Crystal & Case & Functional & d(P–O) at the defect [angstrom] & Average distance between the defect F atom and 2 neighboring Hf atoms [angstrom] \\
\hline
hafnon (hafnium orthosilicate) & (F$_{O}$–P$_{Si}$) defect complex, q = -4, point group C1 & PBEsol at r2SCAN's lattice & 1.675 & 2.134 \\